Formula  Case  Functional  Remark  Titanium 2p3/2 core-electron binding energy shift (ΔCEBE) from the same level in the substrate [eV]  Initial-state term of ΔEB(Ti 2p3/2) relative to the substrate line [eV]  Final-state relaxation term in BE(Ti 2p3/2) − BE(substrate Ti 2p3/2) [eV]
TiN(100) (clean surface)  surface Ti atom (bonded to 5 N, and to C of the adsorbate; 0.1 Å above the adsorbate-free surface's top heavy atom) beside the adsorbed product of the step ZnEt2 → ZnEt* + Et*, coverage = 0.86/nm2  r²SCAN ΔSCF on r²SCAN+rVV10 geometries  its lab check passed, but had no case like this; the product may have lower forms  0.38  0.27  0.11